With PBEsol, we obtain for Si: the Si(001) surface with 2 Sn and 1 H added, structure 69e62f an E − E_start of -0.24 eV.